Computed values

- GdCu2O4 in C2/c, no. 15, (110)-oriented surface, top layer a half-occupied layer of Cu, then GdO: DFT (r2SCAN) tensile surface stress averaged over directions 0.4 N/m
- K2AuSb in Cmcm, no. 63, migration of the potassium vacancy, ion charge: 1, path: the easiest: r2SCAN+rVV10 on a learned potential's paths migration barrier 0.23 eV
- YB2C2 in P4/mbm, (101) surface, ending in BC over BC: DFT (r2SCAN) work function 3.99 eV
- ordered Hf0.5Zr0.5O2 in Pc, no. 7, scandium substitutional on hafnium neighboring a silicon substitutional on hafnium (Sc_{Hf}–Si_{Hf}), ordered alloy: DFT (r2SCAN) transition level above valence band (0/-1) 0.53 eV